CoPdNi2N (P4/mmm) by HSE06 hybrid DFT → theoretical VBM–CBM gap 0.0 eV
ZrSc3Ag4Ga4 (C2/m) by GGA-PBEsol → theoretical VBM–CBM gap 0.0 eV
BaPb3S4 (Cmmm) by DSH → theoretical VBM–CBM gap 1.4 eV
AlCo2NiPtSi (I2_12_12_1), biaxial ε∥ = -1.5%, (100) plane by GGA-PBEsol → theoretical VBM–CBM gap 0.0 eV
aluminium, shear strain of +3.38% between the [001] and [110] directions by HSE06 hybrid DFT → theoretical VBM–CBM gap 0.0 eV [experiment: unstrained Al (Fm-3m): band gap 0 eV (a metal, no gap)]
Ge4MnTi7 (C2/m) by HSE06 hybrid DFT → theoretical VBM–CBM gap 0.0 eV
FeGaGe (P4/nmm) by HSE06 hybrid DFT → theoretical VBM–CBM gap 0.0 eV
zinc-blende CdTe (F-43m) by HSE06 hybrid DFT → theoretical VBM–CBM gap 1.5 eV [experiment: band gap 1.45 eV (cubic)]
AsKLi2 (R3m), at the lattice parameters of KLi2P by B3LYP → theoretical VBM–CBM gap 1.3 eV
AsCa2Na2P (P-4m2) by r2SCAN meta-GGA → theoretical VBM–CBM gap 2.0 eV
NaCl-type indium monophosphide, biaxial ε∥ = +0.5%, (110) plane by SCAN → theoretical VBM–CBM gap 0.0 eV [experiment: unstrained InP (zincblende, F-43m): band gap 1.34 eV (300 K, direct)]
C4MoNb7 (P3m1) by r2SCAN+D3(BJ)-ATM → theoretical VBM–CBM gap 0.0 eV
Al2NP (Pmn2_1), biaxial ε∥ = -2%, (001) plane by HSE06 hybrid DFT → theoretical VBM–CBM gap 1.1 eV
CoFeMn2Ni8 (Fmmm) by GGA-PBEsol (remark: not the ground state) → theoretical VBM–CBM gap 0.0 eV
CdNaRbSe2 (I-4m2), at the lattice parameters of RbNaCdS2 by HSE03 → theoretical VBM–CBM gap 1.9 eV
BaPbS2 (Pm) by HSE06 hybrid DFT → theoretical VBM–CBM gap 1.8 eV
Se2Te2TiZr (P3m1), uniaxial [11-20] strain of +1% by HSE06+D3(BJ) → theoretical VBM–CBM gap 0.0 eV
OSrTeZn (P6_3mc) by HISS → theoretical VBM–CBM gap 3.3 eV
AsO4Sb (I4_1/a) by DD-r2SCANH → theoretical VBM–CBM gap 4.0 eV
AlLaSe2 (P2_1), at the lattice parameters of LaGaSe2 by r2SCAN meta-GGA → theoretical VBM–CBM gap 0.5 eV
CdK2Se4Si (I-4) by r2SCAN+D3(BJ) → theoretical VBM–CBM gap 2.6 eV
AsHSr (P2_1/m) by GW (G0W0 from r2SCAN) → theoretical VBM–CBM gap 1.7 eV
ZrSnO4 (Cmmm), 1 + 1 superlattice by HSE06 hybrid DFT → theoretical VBM–CBM gap 3.9 eV
BeZn2Te3 (P3m1), at 1 GPa by HSE06 hybrid DFT → theoretical VBM–CBM gap 2.7 eV